Calculated properties

[PET-OMAD-S (machine-learned potential)] Li2CdSiSe4 (I-42m, no. 121): polycrystalline shear modulus in the Voigt-Reuss-Hill approximation = 14.98 GPa, polycrystalline Young's modulus (Hill) = 39.57 GPa, C11 = 55.21 GPa, C12 = 35.56 GPa, C13 = 27.21 GPa, C33 = 45.21 GPa
[DFT (LDA)] ScTiSnN (P63mc), (10-10) surface, 13.7 Å film: work function φ = 3.08 eV